Computed values

## the reaction CCCCC* → CCC* + C2* on Ru(10-15)
harmonic transition-state theory on r2SCAN+rVV10//rev-vdW-DF2 results
remark: the same calculation in rev-vdW-DF2 missed its lab check on barriers
log10 of the forward rate constant in s⁻¹ (200 °C): 5.8
log10 of the forward rate constant in s⁻¹ (300 °C): 7.2
log10 of the forward rate constant in s⁻¹ (400 °C): 8.1
log10 of the backward rate constant in s⁻¹ (300 °C, per site at unit coverages): -1.7